Simulation summary

Calculations on B on the shared Ge/Si sublattice at the interface of C49-TiSi2(010) with Si0.5Ge0.5(001) (1.62×10¹⁴ atoms/cm²) with r2SCAN (remark: another sort of site lies lower; an idealized interface; this method failed its lab check) yield an energy relative to the main interface site (in place of Ge, in the first atomic layer of Si0.5Ge0.5) of 0.16 eV, an energy relative to the main interface site (as an interstitial, in the interface) of -0.98 eV and an energy relative to the main interface site (in place of Si, in the interior of C49-TiSi2) of -0.40 eV.

With r²SCAN with HSE06 band edges, we obtain for TiCo2 on Si(111) (remark: this method failed its lab check) an electron barrier of 0.56 eV and a hole barrier of 0.56 eV.

Calculations on CoTa on amorphous ZrO2 with r2SCAN (remark: a learned potential made the glass; this method failed a lab check: effective work function on HfO₂) yield an effective work function of 4.012 eV.

With r²SCAN+rVV10 with HSE06 band edges, we obtain for Aea2 Si2CN4(100) on Pca21 HfO2(110) a valence offset (film less substrate) of 0.94 eV and a conduction offset (film less substrate) of 0.67 eV.